DFT results

formula; space group; functional; result
AlO4VZn; Imma, orthorhombic; r2SCAN+U; "rms displacement along one axis at 298 K (Zn) 0.069 Å; rms displacement along one axis at 298 K (Al) 0.061 Å; rms displacement along one axis at 298 K (V) 0.058 Å; rms displacement along one axis at 298 K (O) 0.067 Å"
Sr3P2; I-42d; r2SCAN+rVV10; "rms displacement along one axis at 298 K (Sr) 0.109 Å; rms displacement along one axis at 298 K (P) 0.107 Å"